Simulation summary

Task: estimate the transition-state theory on r2SCAN+rVV10 result for an isolated Ni atom adsorbed at the B-type ledge of Au(111) (triangular microfacet geometry) (remark: this method missed its lab check on barriers; the adatom is metastable, as it's lower once it enters or rearranges the surface; only a scale, as the barrier is under 3 kT).
Answer: hop frequency per pathway on the terrace at 250 °C 1.3e+11 s⁻¹ and hop frequency per pathway on the terrace at 400 °C 2.2e+11 s⁻¹

Task: estimate the transition-state theory on RPBE with r2SCAN+rVV10's prefactor result for an isolated Zn atom adsorbed at the B-type ledge of Ag(111) (triangular microfacet geometry) (remark: the same calculation in r2SCAN+rVV10 missed its lab check on barriers; only a scale, as the barrier is under 3 kT).
Answer: hop frequency per pathway on the terrace at 25 °C 2.4e+11 s⁻¹, hop frequency per pathway on the terrace at 100 °C 3.5e+11 s⁻¹, hop frequency per pathway on the terrace at 250 °C 5.5e+11 s⁻¹ and hop frequency per pathway on the terrace at 400 °C 7e+11 s⁻¹

Task: estimate the transition-state theory on RPBE with r2SCAN+rVV10's prefactor result for an isolated Sb atom adsorbed at the B-type ledge of Cu(111) (triangular microfacet geometry) (remark: the same calculation in r2SCAN+rVV10 missed its lab check on barriers; only a scale, as the barrier is under 3 kT).
Answer: hop frequency per pathway on the terrace at 25 °C 5e+11 s⁻¹, hop frequency per pathway on the terrace at 100 °C 6.3e+11 s⁻¹, hop frequency per pathway on the terrace at 250 °C 8.3e+11 s⁻¹ and hop frequency per pathway on the terrace at 400 °C 9.6e+11 s⁻¹

Task: estimate the transition-state theory on PBEsol result for a single Rh adatom at an A step (with a square microfacet), with Bi in every second site of its edge, of Rh(111) (remark: the same calculation in r2SCAN+rVV10 missed its lab check on barriers; the adatom is metastable, as it's lower once it enters or rearranges the surface; the added element's arrangement is assumed; the prefactor is assumed, and may be tenfold off; only a scale, as the barrier is under 3 kT).
Answer: hop frequency per pathway on the terrace at 250 °C 2.1e+11 s⁻¹ and hop frequency per pathway on the terrace at 400 °C 4e+11 s⁻¹

Q: What does transition-state theory on r2SCAN+rVV10 give for a single Ta adatom at a square-microfacet (A-type) step on the Re(0001) surface (remark: this method missed its lab check on barriers)?
A: The hop frequency per pathway on the terrace at 25 °C is 3.7e+06 s⁻¹, the hop frequency per pathway on the terrace at 100 °C is 5.3e+07 s⁻¹, the hop frequency per pathway on the terrace at 250 °C is 1.1e+09 s⁻¹ and the hop frequency per pathway on the terrace at 400 °C is 5.8e+09 s⁻¹.

Task: estimate the transition-state theory on PBEsol result for a lone Mo adatom at a step of Nb(110) whose edge runs along a close-packed row (remark: the same calculation in r2SCAN+rVV10 missed its lab check on barriers; the adatom is metastable, as it's lower once it enters or rearranges the surface).
Answer: hop frequency per pathway on the terrace at 25 °C 1.1e+06 s⁻¹, hop frequency per pathway on the terrace at 100 °C 1.9e+07 s⁻¹, hop frequency per pathway on the terrace at 250 °C 4.9e+08 s⁻¹ and hop frequency per pathway on the terrace at 400 °C 3e+09 s⁻¹

Task: estimate the transition-state theory on r2SCAN+rVV10 result for an isolated Bi atom adsorbed at the B-type ledge of Al(111) (triangular microfacet geometry) (remark: this method missed its lab check on barriers; only a scale, as the barrier is under 3 kT).
Answer: hop frequency per pathway on the terrace at 400 °C 9.1e+10 s⁻¹

Q: What does transition-state theory on RPBE with r2SCAN+rVV10's prefactor give for a single Au adatom at an A step (with a square microfacet) of Zn(0001) (remark: the same calculation in r2SCAN+rVV10 missed its lab check on barriers)?
A: The hop frequency per pathway on the terrace at 25 °C is 9.9e+09 s⁻¹ and the hop frequency per pathway on the terrace at 100 °C is 2.6e+10 s⁻¹.

Q: What does transition-state theory on RPBE give for a single Zr adatom at a square-microfacet (A-type) step on the Co(0001) surface (remark: the same calculation in r2SCAN+rVV10 missed its lab check on barriers)?
A: The hop frequency per pathway on the terrace at 25 °C is 3.4e+09 s⁻¹, the hop frequency per pathway on the terrace at 100 °C is 1.2e+10 s⁻¹ and the hop frequency per pathway on the terrace at 250 °C is 5.2e+10 s⁻¹.

Q: What does transition-state theory on RPBE with r2SCAN+rVV10's prefactor give for a lone Ir adatom at a step of W(110) whose edge runs along a close-packed row (remark: the same calculation in r2SCAN+rVV10 missed its lab check on barriers)?
A: The hop frequency per pathway on the terrace at 25 °C is 0.00040 s⁻¹, the hop frequency per pathway on the terrace at 100 °C is 0.49 s⁻¹ and the hop frequency per pathway on the terrace at 250 °C is 1600 s⁻¹.

Q: What does transition-state theory on PBEsol with r2SCAN+rVV10's prefactor give for a single Mg adatom at a square-microfacet (A-type) step on the Ir(111) surface (remark: the same calculation in r2SCAN+rVV10 missed its lab check on barriers)?
A: The hop frequency per pathway on the terrace at 25 °C is 4e+10 s⁻¹ and the hop frequency per pathway on the terrace at 100 °C is 9.5e+10 s⁻¹.

Task: estimate the transition-state theory on RPBE with PBEsol's prefactor result for a single Sb adatom at an A step (with a square microfacet) of Pd(111) (remark: the same calculation in r2SCAN+rVV10 missed its lab check on barriers; the slab's magnetism may be an artefact; only a scale, as the barrier is under 3 kT).
Answer: hop frequency per pathway on the terrace at 100 °C 1.2e+11 s⁻¹, hop frequency per pathway on the terrace at 250 °C 2.7e+11 s⁻¹ and hop frequency per pathway on the terrace at 400 °C 4.3e+11 s⁻¹

Task: estimate the transition-state theory on PBEsol result for a lone Ta adatom at a step of V(110) whose edge runs along a close-packed row (remark: the same calculation in r2SCAN+rVV10 missed its lab check on barriers; the adatom is metastable, as it's lower once it enters or rearranges the surface).
Answer: hop frequency per pathway on the terrace at 25 °C 5.9e+08 s⁻¹, hop frequency per pathway on the terrace at 100 °C 2.8e+09 s⁻¹, hop frequency per pathway on the terrace at 250 °C 1.7e+10 s⁻¹ and hop frequency per pathway on the terrace at 400 °C 4.5e+10 s⁻¹

Task: estimate the transition-state theory on RPBE with PBEsol's prefactor result for a single Pd adatom at an A step (with a square microfacet) of Ti(0001) (remark: the same calculation in r2SCAN+rVV10 missed its lab check on barriers).
Answer: hop frequency per pathway on the terrace at 25 °C 1.5e+09 s⁻¹, hop frequency per pathway on the terrace at 100 °C 6.4e+09 s⁻¹, hop frequency per pathway on the terrace at 250 °C 3.4e+10 s⁻¹ and hop frequency per pathway on the terrace at 400 °C 8.7e+10 s⁻¹

Task: estimate the transition-state theory on RPBE with r2SCAN+rVV10's prefactor result for a single Co adatom at an A step (with a square microfacet) of Mg(0001) (remark: the same calculation in r2SCAN+rVV10 missed its lab check on barriers; the adatom is metastable, as it's lower once it enters or rearranges the surface; only a scale, as the barrier is under 3 kT).
Answer: hop frequency per pathway on the terrace at 25 °C 1e+11 s⁻¹, hop frequency per pathway on the terrace at 100 °C 1.8e+11 s⁻¹, hop frequency per pathway on the terrace at 250 °C 3.5e+11 s⁻¹ and hop frequency per pathway on the terrace at 400 °C 5e+11 s⁻¹

Q: What does transition-state theory on PBEsol give for an isolated Pd atom adsorbed at the B-type ledge of Pt(111) (triangular microfacet geometry) (remark: the same calculation in r2SCAN+rVV10 missed its lab check on barriers)?
A: The hop frequency per pathway on the terrace at 25 °C is 7.1e+08 s⁻¹, the hop frequency per pathway on the terrace at 100 °C is 3.5e+09 s⁻¹, the hop frequency per pathway on the terrace at 250 °C is 2.2e+10 s⁻¹ and the hop frequency per pathway on the terrace at 400 °C is 6.1e+10 s⁻¹.

Q: What does transition-state theory on RPBE with PBEsol's prefactor give for a single Cu adatom at a square-microfacet (A-type) step on the Zr(0001) surface (remark: the same calculation in r2SCAN+rVV10 missed its lab check on barriers; the program warned about an electronic state; the slab's magnetism may be an artefact; only a scale, as the barrier is under 3 kT)?
A: The hop frequency per pathway on the terrace at 250 °C is 2.1e+11 s⁻¹ and the hop frequency per pathway on the terrace at 400 °C is 3.5e+11 s⁻¹.

Q: What does transition-state theory on PBEsol with r2SCAN+rVV10's prefactor give for an isolated Ta atom adsorbed at the B-type ledge of Os(0001) (triangular microfacet geometry) (remark: the same calculation in r2SCAN+rVV10 missed its lab check on barriers)?
A: The hop frequency per pathway on the terrace at 25 °C is 55 s⁻¹, the hop frequency per pathway on the terrace at 100 °C is 7500 s⁻¹, the hop frequency per pathway on the terrace at 250 °C is 2e+06 s⁻¹ and the hop frequency per pathway on the terrace at 400 °C is 4.5e+07 s⁻¹.